We ran DFT-r2SCAN on an In atom (bonded to 5 O; 2.82 Å from the defect) at interstitial H (charge -1; as a hydroxyl; nearest metals Zn at 2.4 Å, Zn at 2.6 Å, In at 2.7 Å, In at 2.8 Å and In at 2.8 Å) in amorphous In-Zn-O with In:Zn = 2:1 (remark: such values missed their lab check, which had only other elements; a learned potential made the glass; it may ionize in a larger cell; metals trap two of the electrons, and in HSE06 such forms are almost never as stable as charge +1) and found that its quadrupole coupling constant C_Q of ¹¹⁵In is -94 MHz and its electric field gradient asymmetry parameter is 0.86. We ran rev-vdW-DF2 on SiI3* dissociation to SiI2* + I* on the (100) face of Ni-terminated δ-Ni2Si, axes chosen so that b < a < c, carrying 13.4 Si per nm² (1.05 nm² cell) (remark: the surface itself rearranges) and found that its length of the breaking I-Si bond in the transition state is 3.38 Å, its abs(ν_imag) at the TS, rigid slab is 136 cm^-1, its net QTAIM charge on the adsorbate in the transition state is -0.43 e and its change in forward activation energy on including zero-point energy is -0.02 eV. When an In atom (bonded to 6 O at 2.07 to 2.32 Å) in a-InGaZnO (In:Ga:Zn = 3:1:1) (defect-free, quenched sample 7) is calculated with DFT-r2SCAN (remark: such values missed their lab check, which had only other elements; a learned potential made the glass), the quadrupole coupling constant C_Q of ¹¹⁵In is -195 MHz and the electric field gradient asymmetry parameter is 0.75. We ran DFT-r2SCAN on a pair made of a C interstitial defect and Au at a substitutional site in diamond cubic silicon [Fd-3m] (in its lowest form at each charge) (remark: the spin is unsure) and found that its relaxation volume of the defect with charge 0 is 6.7 Å³, its lowest (most negative or least positive) strain derivative of the formation energy among defect orientations, (001) biaxial tension, q = 0 is -132 meV/%, its maximum dE_f/dε over defect orientations for biaxial tensile strain in the (001) plane, charge state 0 is 109 meV/%, its rate of change of the formation energy with uniaxial-stress tensile strain along [110], q = 0, lowest value over orientations is -106 meV/% and its dE_f/dε for uniaxial stress ∥ [110] (ε > 0 in tension, q = 0, max. over orientations) is 100 meV/%.